Computed values

HfZrO₄ (#7), F atom occupying an O lattice site neighboring a W atom occupying a Hf lattice site (F(O)–W(Hf)), polar orthorhombic phase, Hf and Zr in alternate (001) planes, charge +1, spin 1, on the O site with 2 Hf and 1 Zr at a mean 2.11 Å, about C1 symmetry, nucleus: W with 6 O at 2.02 to 2.22 Å and 1 F at 2.14 Å, part of the defect and with the most spin | PBEsol on HSE06 geometries (remark: transition-metal guests' couplings missed their lab check; the orbital term is left out, and may be large; the isotropic part lacks core polarization) | b(¹⁸³W) (hyperfine tensor with A∥ = a + 2b) 9.36 MHz
monoclinic HfO2 (P21/c), C on O's site next to W on Hf's site, charge +1, spin 1/2, on the O site with 4 Hf at a mean 2.20 Å, about C1 symmetry, nucleus: W with 6 O at 1.89 to 2.25 Å and 1 C at 1.91 Å, part of the defect, 1.91 Å from the atom with the most spin | PBEsol on HSE06 geometries (remark: transition-metal guests' couplings missed their lab check; this charge is never the stable one; the isotropic part lacks core polarization) | b(¹⁸³W) (hyperfine tensor with A∥ = a + 2b) 3.21 MHz
tetragonal GeO₂, W atom occupying a Ge lattice site (W(Ge)), charge +1, spin 1/2, about D2h symmetry, nucleus: W with 6 O at 1.92 to 1.94 Å, part of the defect and with the most spin | HSE06 hybrid DFT (remark: transition-metal guests' couplings missed their lab check; the orbital term is left out, and may be large; the isotropic part lacks core polarization; in a test radical the isotropic part was over 25% off the all-electron value) | b(¹⁸³W) (hyperfine tensor with A∥ = a + 2b) -33.7 MHz